Computed values

1. Pt adatom on a pseudomorphic monolayer of Ag on Pt(111): transition-state theory on PBEsol (remark: not checked against measurements; the added element's arrangement is assumed) adatom hop rate per path along the easy diffusion direction at 25 °C 4.7e+10 s⁻¹
2. the reaction N2H4* + Cl* → NH2NH* + HCl* on Mo(110) precovered with 5.3 Cl per nm², 1.12 nm² cell: r2SCAN+rVV10//rev-vdW-DF2 (remark: the same calculation in rev-vdW-DF2 missed its lab check on clean surfaces' barriers; an adsorbed state may be short-lived; the layer rearranges into a higher form than its reference, and a lower one may exist) activation barrier for the back reaction starting from separately adsorbed products 0.50 eV
3. the gas-phase dissociative electron attachment e⁻ + BCl2(O2CH) → BCl(O2CH)⁻ + Cl: ωB97M-V//ωB97X-D3(BJ) (remark: not checked against measurements) minimum energy thermochemically required for the reaction at 0 K 3.12 eV
4. gas-phase DEA channel Ge(GeH3)Cl3 + e⁻ → GeCl3 + GeH3⁻: ωB97M-V//ωB97X-D3(BJ) (remark: not checked against measurements) minimum energy thermochemically required for the reaction at 0 K 1.19 eV
5. Ru/Cu(100) (single adatom, 1.5% biaxial compression): r2SCAN+rVV10 (remark: not checked against measurements) lowest hopping diffusion barrier 0.697 eV, activation barrier for atomic exchange between the adatom and the surface layer 0.949 eV
6. silicon carbide (P63mc), (1,2) stacking fault on (0001), 4H polytype, Zhdanov numbers counted towards the Si face: HSE06 on r2SCAN geometries (remark: not checked against measurements) fault energy per unit area 13.4 mJ/m²
7. single In vacancy in a freestanding InSe monolayer: r2SCAN+rVV10 (remark: a lower state was found; such values missed their lab check) (+2/+1) thermodynamic transition level above the valence band edge -0.70 eV, (+2/+1) thermodynamic transition level below the conduction band edge 2.77 eV, position of the +2/+1 defect transition level relative to E_vac -6.97 eV
8. amorphous InGaZnO4, Ga atom (bonded to 4 O; 3.99 Å from the defect) (the lower in coupling of 2 such) at an O vacancy (charge 0; the missing O was bonded to 1 In, 1 Ga and 2 Zn; nearest metals Ga at 1.8 Å, In at 2.3 Å, Zn at 2.5 Å, Zn at 2.5 Å and Zn at 3.2 Å): HSE06 on r2SCAN geometries (remark: such values missed their lab check; a learned potential made the glass) nuclear quadrupole coupling constant C_Q of ⁷¹Ga 8.3 MHz
9. α-cristobalite SiO2(101) with a single-silanol density of 4.9 nm⁻², band of the O-H stretch of OH bonded to Si (2 modes per cell) at the reacting site before the step O-H* + GaMe3 → O-GaMe2* + CH4, 1.6 nm² cell: r2SCAN+rVV10 (remark: such values missed their lab check in r2SCAN+rVV10) intensity-weighted ⟨ν̃_harm⟩ 3773 cm^-1, anharmonicity-corrected wavenumber (Morse model) 3582 cm^-1, ν̃_harm with H replaced by ²H 2747 cm^-1
10. LaRh3Ga2 (P6/mmm), r2SCAN structure: r2SCAN + Boltzmann transport with a constant mean free path (remark: this method missed its lab check; may not be converged; so anisotropic that a polycrystal's value can lie far from the mean) ordinary Hall coefficient R0 at 295 K in a weak field parallel to a (negative for electron-like carriers) -0.739 ×10⁻¹⁰ m³/C, low-field ordinary Hall coefficient RH at 295 K for B ∥ c 10.3 ×10⁻¹⁰ m³/C, direction-averaged ordinary low-field Hall coefficient RH at 295 K (negative for electrons) 2.93 ×10⁻¹⁰ m³/C
11. free-standing (110) slab of nonpolar orthorhombic (Pbcn) ZrO2 with 3 cation layers, indexed on a 5.0 × 5.6 × 5.2 Å cell, bare: HSE06 on r2SCAN+rVV10 geometries (remark: not checked against measurements; the Pbcn crystal isn't quite a minimum; it may have no barrier to the lower form; only metastable; the k-mesh can miss a band edge) Eea relative to the bulk conduction-band edge (mean of both sides) 1.11 eV
12. Y-doped wurtzite Al0.75Sc0.25N with Y on 16.7% of cation sites, (0001) film at +1% biaxial strain, one quasi-random Al28Sc12Y8N48 cell: DFT (LDA) (remark: the same calculation in r2SCAN+rVV10 missed its lab check) high-frequency dielectric constant perpendicular to the c axis 5.71, extraordinary component of the high-frequency dielectric tensor, E ∥ c 5.97
13. hydrogenated amorphous silicon nitride (SiN:H) with 20% H (modelled as Si44N62H26), reaction Si-N + H2S → Si-SH + H-N of one molecule with one Si-N bond, at one 1.75 Å bond picked as typical, with the attacked Si bonded to 4 N, and the leaving N to 3 Si at angles of 112° and 124° to the bond: PBE0-D3(BJ) on r2SCAN+rVV10 geometries (remark: the glass is a bond-switching model) computed zone-centre energy gap of the cell prior to the molecule's arrival 5.71 eV, computed Eg (supercell, Γ, pre-reaction complex) 5.70 eV
14. amorphous In-Ga-Zn oxide (In:Ga:Zn = 1:2:1), O atom (bonded to 2 In and 1 Ga; 3.65 Å from the defect) at interstitial H (charge -1; as H on metal; nearest metals Ga at 1.7 Å, In at 2.1 Å, In at 2.4 Å, Zn at 2.8 Å and In at 3.0 Å): DFT (r2SCAN) (remark: not checked against measurements; a learned potential made the glass; usually not the lowest form at this charge; includes a lasting rearrangement of the glass; without the cell's charged background, about 0.2 eV higher per unit of positive charge; with the core hole its sign may differ) initial-state O 1s core-level binding energy shift relative to the O average in the defect-free film -0.49 eV, defect-induced initial-state shift in the O 1s binding energy of the same atom 0.09 eV
15. an isolated pair of neutral Rb and I atoms, lowest electronic state found, spin-unrestricted: scalar-relativistic ωB97M-V (remark: unlike r2SCAN's) number of excess majority-spin electrons at a distance of 0.5 Å 4, number of excess majority-spin electrons at a distance of 1.4 Å 0.00
16. SrTiO3 in its perovskite form, (110) film at -2% biaxial strain, space group Imm2, pseudocubic axes a ≤ b, single domain at 0 K and fixed strain: r2SCAN+rVV10 with PBEsol's Born charges and ε∞ (remark: this method missed its lab check; functionals disagree on whether it's polar; seems to include a switch that may be irreversible; the cell is polar, so this may be a frozen ferroelectric's response; omits the quantum motion that keeps real SrTiO3 non-polar) out-of-plane dielectric constant between fields of ±1 MV/cm 248, change in out-of-plane polarization from 0 to 1 MV/cm, for the stiffer sign of the field 16.53 μC/cm², out-of-plane energy storage density at 1 MV/cm (stiffer polarity) 5.65 J/cm³
17. a single W adatom on Rh(111), unreacted with the surface: RPBE (remark: the same calculation in r2SCAN+rVV10 missed its lab check) E_bind vs. free atom (> 0 if bound) 5.91 eV
18. reaction Ti(C6H6)2* → Ti(cyclo[CCHCHCHCHCH])(C6H6)* + H* on Si-terminated C54-TiSi2(111) precovered with 15.4 Si per nm², 1.82 nm² cell: RPBE//rev-vdW-DF2 (remark: this method puts whole depositions too far uphill; the surface itself rearranges; the layer rearranges into a lower form than its reference; the layer is metastable) reaction energy with each species adsorbed separately -0.77 eV
19. Al3Sc (Pm-3m), Nb on Al's site: DFT-PBEsol (remark: not checked against measurements) E_f − E_f,min for Nb sites, Al-rich limit bounded by zero native defect formation energy 2.82 eV, E_f − E_f,min for Nb sites, Sc-rich limit bounded by zero native defect formation energy 0.00 eV, ΔEf relative to the most stable Nb site (midpoint chemical potentials) 1.13 eV
20. gaseous AlCl2(SH)⁻, doublet, anion of: dichloro(sulfanyl)aluminium: ωB97X-D3(BJ) Hirshfeld partial charge on aluminum 0.07 e, Hirshfeld charge per Cl atom -0.37 e, net charge on the sulfhydryl group from Hirshfeld population analysis -0.34 e, unpaired spin population on aluminum from Hirshfeld analysis 0.74, Hirshfeld spin population on each Cl atom 0.08, Hirshfeld spin population on the sulfanyl ligand 0.11
21. carbon (Fd-3m), C-site B impurity at the Frank partial bounding an extrinsic stacking fault, Burgers vector 1/3⟨111⟩, line along ⟨110⟩, fault plane (111), core structure: 5/7 ring, with every atom fourfold, one defect per 10.1 Å of line: HSE06 on r2SCAN geometries (remark: the same calculation in r2SCAN missed its lab check in Si) dislocation binding energy for a Fermi level 0.15 eV above the valence band maximum, positive if attractive 2.10 eV, dislocation binding energy for a Fermi level 4.24 eV above the valence band maximum, positive if attractive 1.12 eV
22. β-silicon nitride, interstitial Rh atom (Rh(i)), net spin 1 μB at charge 0 and 0 μB at charge -1: DD-r2SCAN + one-dimensional multiphonon theory with HSE06 coupling (remark: the carrier changes its orbital on the way; such values missed their lab check badly, and real capture can be far faster) direct non-radiative multiphonon capture cross-section for electrons at 300 K, defect initially in charge state 0 4.6e-19 cm²
23. gaseous Co(MeCp), name: (methylcyclopentadienyl)cobalt: CCSD(T)//ωB97X-D3(BJ) (remark: not checked against measurements) vertical electron affinity (VEA) 0.86 eV, adiabatic electron affinity EA_ad 0.82 eV, vertical electron detachment energy of the anion 0.94 eV
24. single K atom on free-standing monolayer 1H-WS2 with a single W vacancy: RPBE on r2SCAN+rVV10 geometries (remark: the same calculation in r2SCAN+rVV10 missed its lab check) maximum binding energy over all sites, relative to the free atom (positive = bound) 2.66 eV, energy at the penetration transition state, referenced to the free atom 0.58 eV, energy at the most stable site relative to an adatom on the pristine sheet -1.91 eV, energy of the penetration transition state referenced to the adatom on the pristine sheet 1.33 eV
25. aqueous reaction with reactants HF and SiH2(OH)(SbH2) and products SiH2F(OH) and SbH3, undissociated molecules at 1 mol/L in pure water, no explicit solvent: r2SCAN-D4/SMD//B3LYP-D4 (remark: checked against only a few measurements; the continuum hydrates HF too weakly) reaction Gibbs energy ΔrG at 25 °C -116.6 kJ/mol
26. amorphous Al2O3 surface bearing 7.2 OH groups per nm², reaction O-H* + MoOCl4 → O-MoOCl3* + HCl at a full inhibitor layer of bis(dimethylamino)dimethylsilane (bound by SiMe2(NMe2)2 + H* → SiC4H12N* + C2H7N; 1.8 per nm²), 1.11 nm² cell: rev-vdW-DF2//r2SCAN+rVV10 (remark: not checked against measurements; one patch of a glass that a learned potential made; the slab has a lower form) energy of the separated products relative to the separated reactants -0.21 eV
27. gas-phase reaction MoOI4 → MoI4 + O: ωB97M-V//PBE0-D3(BJ) (remark: not checked against measurements; spin-contaminated) ΔrH(298 K) 440.5 kJ/mol
28. α-quartz GeO2 (P3121), vacancy of O next to interstitial H, charge 0, spin 1/2, about C1 symmetry, nucleus: H with 1 O at 0.98 Å, part of the defect, 3.39 Å from the atom with the most spin: PBEsol on HSE06 geometries (remark: this charge is never the stable one) ¹H isotropic hyperfine coupling constant -0.96 MHz, ¹H anisotropic hyperfine constant b (A∥ = a + 2b) -1.65 MHz, net spin within the atom's Voronoi cell 0.004 electrons
29. zirconium nitride (Fm-3m), unsupported nanowire of diameter 0.62 nm with its axis along [111], made, 20 atoms per repeat, as Zr10N10: DFT (r2SCAN) (remark: this method missed its lab check on elements' work functions; magnetic here, unlike the bulk, perhaps spuriously; counted from a Fermi level inside its gap) work function Φ 3.12 eV
30. amorphous In-Ga-Zn-O (In:Ga:Zn = 4:1:1), Ga atom (with a share of the trapped electrons; neighbours O at 1.88, 1.89 and 1.98 Å; nearest metal In at 2.66 Å; 1.42 Å from the defect) at an O vacancy (charge 0; the missing O was bonded to 1 In and 2 Ga; nearest metals Ga at 1.4 Å, In at 1.9 Å, Ga at 2.0 Å, In at 3.5 Å and In at 3.6 Å): r2SCAN ΔSCF (remark: not checked against measurements; a learned potential made the glass) Ga 2p XPS binding energy shift vs. the mean over Ga atoms in the defect-free film -0.32 eV
31. diamond cubic silicon (Fd-3m), interstitial vanadium atom, net spin 3 μB at charge +2 and 4 μB at charge +1: hybrid DFT (HSE06) (remark: this level is far from its measurements) (+2/+1) thermodynamic transition level above the valence band edge 0.43 eV, (+2/+1) thermodynamic transition level below the conduction band edge 0.71 eV
32. gaseous Si(NMe2), name: (dimethylamido)silicon: ωB97M-V without VV10//ωB97X-D3(BJ) (remark: not checked against measurements) static isotropic electronic polarizability α_iso 11.1 Å^3